Calculated properties

1. CrSe2 in I-42d: DFT-PBE ΔE<sub>f</sub> -0.20 eV atom⁻¹
2. VIrPt<sub>2</sub> in P4/mmm: DFT (r2SCAN) largest site-resolved magnetic moment 1.36 μ_B, saturation magnetic polarisation J<sub>s</sub> 0.19 T, magnitude of the spin polarisation of the Fermi-level density of states 41 %, lowest energy among non-FM spin configurations, referenced to FM 27 meV per magnetic atom
3. YGaWO<sub>6</sub> in P312: DFT (r2SCAN) mass density 6.65 g/cm^3, E<sub>compound</sub> − E<sub>competing</sub> phases 56 meV/atom, cohesion energy 6.26 eV atom⁻¹
4. ThIn in Pm-3m: DFT (r2SCAN) ΔE<sub>f</sub> -0.28 eV atom⁻¹
5. Zr<sub>5</sub>RhSb<sub>3</sub> in P6<sub>3</sub>/mcm: DFT (r2SCAN) ratio of the DOS at E<sub>F</sub> to the average DOS on the fuller side 1.22, avg. density of states g(E) (fuller side) 0.71 per eV per atom
6. Cs<sub>2</sub>CrS<sub>3</sub> in C2/m: DFT (r2SCAN) largest site-resolved magnetic moment 1.61 μ_B, saturation magnetic polarisation J<sub>s</sub> 0.00 T, lowest energy among non-FM spin configurations, referenced to FM -57 meV per magnetic atom
7. rock-salt ScN in Fm-3m, start: r²SCAN: G0W0@r2SCAN min. E<sub>g</sub>^dir (G0W0, r2SCAN start) 2.11 eV, smallest vertical gap minus band gap by single-shot GW on r2SCAN orbitals 1.02 eV [experimental value: smallest direct gap = 2.1 eV (rock-salt)]
8. YThCo<sub>4</sub>B<sub>4</sub> in P4/mmm: DFT (r2SCAN) bulk modulus 166 GPa
9. ThCo<sub>2</sub>Sn<sub>2</sub> in P4/nmm: DFT (r2SCAN) mean atomic volume 19.7 Å³ per atom
10. CmBO3 in P212121: r2SCAN+rVV10 computed lowest direct bandgap 3.71 eV
11. CrVI<sub>2</sub>Br<sub>2</sub> in C2/c: r2SCAN+U+rVV10 maximum altermagnetic splitting ΔE<sub>max</sub> 0.32 eV, average altermagnetic (AM) splitting of opposite-spin bands 0.042 eV, E(lowest non-altermagnetic order) − E(lowest altermagnetic order) 1.3 meV per magnetic atom
12. AgPdO<sub>3</sub> in R-3: DFT-PBEsol mass density 7.31 g/cm^3, Fermi-level density of states 0.76 per eV per atom